We ran transition-state theory on ωB97M-V//r2SCAN+rVV10 on the reaction O-H* + Hf(NMe2)4 → O-Hf(NMe2)3* + HNMe2 (Hf(NMe2)4 = tetrakis(dimethylamido)hafnium) at a full inhibitor layer of bis(dimethylamino)dimethylsilane (bound by SiMe2(NMe2)2 + H* → SiC4H12N* + C2H7N; 0.7 per nm²) on SiOCH model surface of methylated a-SiO2 (2.8 Si-CH3/nm², 1.4 OH/nm²) (1.45 nm² cell, gas at 10 Pa) (remark: not checked against measurements; from a constrained structure, not a true saddle; one patch of a glass that a learned potential made; the slab may have a lower form; the top may be a constrained point on the way into the layer; with estimated vibrations) and found that its Arrhenius activation energy of the reaction from the adsorbed state at 250 °C is 0.61 eV, its log k (base 10, k in s⁻¹) for the surface reaction from the adsorbed state at 250 °C is 4.0, its log10(k_rev/s⁻¹) at 250 °C is -2.9 and its log10 of the reactive sticking probability at 250 °C is -7.3.